DFT results

compound; symmetry; system; method; result
MoPtS4; P-3m1, trigonal; +2% uniaxial strain along [0001]; GFN1-xTB (tight binding); density of states N(E) averaged over approximately EF ± 0.4 eV 0.380 states/eV per atom
BaMg14Ga; Amm2; -0.5% biaxial strain in the (010) plane; LDA; "density of states N(E) averaged over approximately EF ± 0.4 eV 0.476 states/eV per atom; ΔE vs. the undeformed cell 0.146 meV/atom; mean biaxial stress (tension positive) -0.289 GPa"
E-phase TiNiSi; -; at 3 GPa; PBE; density of states N(E) averaged over approximately EF ± 0.4 eV 0.543 states/eV per atom
NbPBr; P-6m2; -; optB88-vdW; density of states N(E) averaged over approximately EF ± 0.4 eV 0.693 states/eV per atom